Computed values

formula; symmetry; method; remark; result; observed
Bi4GeTe7; P-3m1, #164; r²SCAN+rVV10; -; "density 7.44 g/cm3; decomposition energy ΔEd (compound minus competing phases) 11 meV atom⁻¹; cohesive energy of the solid 2.87 eV/atom"; density = 7.61 g/cm³ (hexagonal)
HfTi12 (0001) surface; P6_3/m, #176; RPBE; on (0001), with the saddle 0.35 eV below the gas; DFT-RPBE H2O dissociation barrier starting from the gas-phase molecule 0.00 eV; -
Li4BaZn; Pmmm, #47; r2SCAN; -; magnetization M 0.00 Bohr magnetons per atom; -
EuPd3O4; Pm-3n, #223; r2SCAN; -; ΔHf -1.41 eV/atom; -
CuMg8Mn7O24; P-1, #2; r²SCAN+U; -; decomposition energy ΔEd (compound minus competing phases) 26 meV atom⁻¹; -
Na2Ba2HgPo2Te; R-3m, #166; r²SCAN+rVV10; -; magnetization M 0.00 Bohr magnetons per atom; -
BaMg3GaAlGe2O10Cl2; P21; HSE06; -; magnetization M 0.00 Bohr magnetons per atom; -
Al3AsS3; C2221; r²SCAN+rVV10; -; calculated band-gap energy 2.44 eV; -